First-principles data

DFT-r2SCAN run on N1 Nb1 in Fm-3m, #225, [100] compression with full transverse and shear relaxation (remark: in r2SCAN the structure is unstable, or nearly so, even before it's strained) finished: separation of the niobium–nitrogen neighbours most extended by the load at 22% applied compressive strain = 2.425 Å, separation of the niobium–nitrogen neighbours most extended by the load at 23% applied compressive strain = 2.457 Å, separation of the niobium–nitrogen neighbours most extended by the load at 23.5% applied compressive strain = 2.474 Å, separation of the niobium–nitrogen neighbours most extended by the load at 24% applied compressive strain = 2.504 Å, separation of the niobium–nitrogen neighbours most extended by the load at 24.9% applied compressive strain = 2.549 Å, separation of the niobium–nitrogen neighbours most extended by the load at 26% applied compressive strain = 2.602 Å